tetragonal FeCoAl2 intermetallic (#139), (100) facet
functional: r2SCAN
work function: 4.8 eV

Ba3NTe (Cmcm), (010) surface
functional: PBEsol
work function: 1.7 eV

orthorhombic ScFeCo intermetallic (#74), (110) facet
functional: r2SCAN
work function: 3.6 eV

Hf8In4N5 (P-6m2), (0001) surface
functional: r2SCAN
work function: 4.0 eV

orthorhombic nickel chromium thorium nitride Ni2CrTh4N7(001) surface (#71)
functional: r2SCAN+rVV10
work function: 2.3 eV

CaCu5-type ThFe5(20-21) surface
functional: r2SCAN
work function: 3.6 eV

orthorhombic yttrium ruthenium boride YRu2B2(111) surface (#70)
functional: r2SCAN
work function: 3.4 eV

ThCr2Si2-type SmCo2Si2(105) surface, no spin
functional: r2SCAN
work function: 3.5 eV